crystal	space group	system	method	remark	result
FeB-type MnB	-	(001) facet, 8.2 Å thick film	PBE	-	WF 4.8 eV
ordered ZnS$_{0.6}$Se$_{0.4}$	Cm	neutral sulfur monovacancy ($\mathrm{V_{S}}$) (site 1 of 3), 30-site supercell, all Δμ = 0 relative to the elemental phases	r2SCAN	-	defect formation enthalpy ΔH$_f$ 4.0 eV
CuGaAsBr	R3m	(11$\bar{2}$0) facet, 4.1 Å thick film	PBE+D4	-	conduction band minimum below the vacuum level 3.5 eV
galena (PbS)	Fm-3m	Sb substituting for Pb, 1 in 16	SevenNet-l3i5 (machine-learned potential)	-	energy of substitution 0.9 eV
CsCl-type NiAl	-	(110) facet, 10.1 Å thick film	LDA	-	specific surface energy 2.0 J/m2
Ga4Te2SeS	Cm	-	PBE+D3(BJ)	-	average spacing between adjacent layers 8.120 Å
SiGe$_2$N$_4$	I$\bar{4}$2d	gallium-on-germanium substitution ($\mathrm{Ga_{Ge}}$), sublattice concentration 1/8	LDA	-	total spin moment per cell 1 Bohr magnetons; maximum spin magnetic moment on a single atom 0.118 Bohr magnetons
CoWP	Pnma	(010) facet, 7.5 Å thick film	LDA	-	WF 5.1 eV
ordered Cd$_{0.5}$Zn$_{0.5}$O	Cm	(010) facet, 8.6 Å thick film	PBE	-	computed minimum direct band gap 0.753 eV
ordered Mg$_{0.2}$Zn$_{0.8}$O	I$\bar{4}$	(100) facet, 3.6 Å thick film	r2SCAN	-	IP 6.6 eV
HfZrTaSe$_6$	P312	isolated sheet, number of layers: 2	rev-vdW-DF2	-	WF 5.1 eV
Ga$_6$Al$_2$PAs$_7$	P3m1	zinc-on-gallium substitution ($\mathrm{Zn_{Ga}}$) (site 6 of 6), sublattice concentration 1/18	PBEsol	-	lattice parameter along the a axis 3.965 Å; c 26.24 Å; average bond length at the dopant site (4 nearest neighbors) 2.427 Å; ΔV$_{atom}$/V$_{atom}$ -0.296 %
PbGeCTe	P3m1	-	MS2	-	computed band gap 0.0 eV
L10 IrV	-	(110) facet, 11.5 Å thick film	vdW-DF-cx	doubtful: it includes the strain energy of another functional's geometry	specific surface energy 3.7 J/m2
Na$_2$CdSnS$_4$	I$\bar{4}$2m	(001) facet, 9.9 Å thick film	PBEsol	-	specific surface energy 0.8 J/m2
Hf$_2$Zr$_2$CN$_3$	P$\bar{3}$m1	-	PBEsol	-	lattice parameter along the a axis 3.166 Å; c 10.88 Å; density 10.44 g/cm^3; average nearest-neighbor distance ⟨d$_{NN}$⟩ 2.267 Å; shortest nearest-neighbor distance 2.260 Å
Sn$_4$GeC$_3$	P$\bar{4}$3m	-	r2SCAN	doubtful: it includes the strain energy of another functional's geometry	formation enthalpy 0.8 eV per atom
Hg$_2$AlIn$_3$Se$_8$	C2	-	PBEsol	-	directionally averaged hole effective mass (harmonic mean) 0.221 m0; E$_{mix}$ (ref. HgIn$_2$Se$_4$ and HgAl$_2$Se$_4$, both I$\bar{4}$) 1.319 meV per atom
ordered W$_{0.5}$Mo$_{0.5}$Pt	Pmm2	manganese-on-molybdenum substitution ($\mathrm{Mn_{Mo}}$), sublattice concentration 1/8	r2SCAN+rVV10	doubtful: it includes the strain energy of another functional's geometry	energy of substitution -0.2 eV
Fe2Ni	P-3m1	Mo substituting for Fe, 1 in 18	PBE	doubtful	lattice parameter along the a axis 4.050 Å; c 2.470 Å; average bond length at the dopant site (8 nearest neighbors) 2.517 Å; ΔV$_{atom}$/V$_{atom}$ 0.638 %
MnO$_2$	-	(100)-oriented film, around 9 Å in thickness	r2SCAN	not the ground state	IP 7.2 eV
GdS	Fm$\bar{3}$m	(110) facet, 9.8 Å thick film	PBE+D4+U	not the ground state; doubtful: it includes the strain energy of another functional's geometry	specific surface energy 1.3 J/m2
InGaSbAs	R3m	(11-20) surface, 6.5 Å film	PBEsol	-	average nearest-neighbor distance ⟨d$_{NN}$⟩ 2.541 Å; vertical distance between the film's topmost and bottommost nuclei 4.856 Å; shortest nearest-neighbor distance 2.420 Å
RhCo	Pmmn	(100) facet, 5.2 Å thick film	r2SCAN	doubtful	WF 4.5 eV